Calculated properties

Calculations on an O atom (neighbours Ga at 1.81 Å (which has 3 O), Zn at 1.97 Å (4 O), Zn at 1.99 Å (4 O); 2.62 Å from the defect) at an O vacancy (charge +1; the missing O was bonded to 2 Ga and 1 Zn; nearest metals Ga at 1.8 Å, Ga at 1.8 Å, Zn at 2.2 Å, Ga at 3.2 Å and In at 3.4 Å) in low-density amorphous structure of InGaZnO$_4$ at 5.24 grams per cubic centimetre with LAK on r2SCAN geometries (remark: not checked against measurements; a learned potential made the glass; this form is never the stable one in HSE06) yield a ¹⁷O Fermi contact term of -60.6 MHz, a smallest-magnitude principal value of the ¹⁷O hyperfine tensor of -47.7 MHz, a principal ¹⁷O HFCC (middle in magnitude) of -48.0 MHz and a ¹⁷O HFC tensor principal value of greatest magnitude of -86.2 MHz.